Hf6PdIn2 in P-62m, neutral Hf interstitial, 27-atom cell
functional: r²SCAN
displacement d_max of the most displaced host atom: 0.634 Å

Y2Au2Sn in P42/mnm, neutral Au interstitial, 40-atom cell
functional: r²SCAN
displacement d_max of the most displaced host atom: 0.635 Å